Simulation summary

When the (11-20) face of PtNi3 (R-3m, no. 166) (6.5 Å film) is calculated with LDA, the magnetic moment is 0.60 μB/atom.

We ran r2SCAN+D3(BJ) on a 2D slab of VPt2S4Te2 (C2/m, no. 12) (2 layers) and found that its magnetic moment is 0.14 μB/atom.

When a (100) thin film of CuBiO3 (about 10 Å thick (on the ordered crystal's own axes), with P for the outermost Bi) is calculated with HSE12, the magnetic moment is 0.13 μB/atom.

We ran optPBE-vdW on the (001) face of RaCrS2 (P4/nmm, no. 129) (9.1 Å film) and found that its magnetic moment is 1.00 μB/atom.

We ran LDA on the (100) surface of CoPd3 (I4/mmm) (7.6 Å film) and found that its magnetic moment is 0.78 μB/atom.

We ran PBEsol on the (010) surface of Ca2ScOsO6 (P21/c) (8.4 Å film) (remark: not the ground state) and found that its magnetic moment is 0.29 μB/atom.

We ran PBEsol+SOC on TaCo2In (Fm-3m, no. 225) and found that its magnetic moment is 0.49 μB/atom.

We ran HSE06 on the (110) face of FeCo2Al3 (P4/mmm, no. 123) (6.0 Å film) (remark: doubtful) and found that its magnetic moment is 0.83 μB/atom.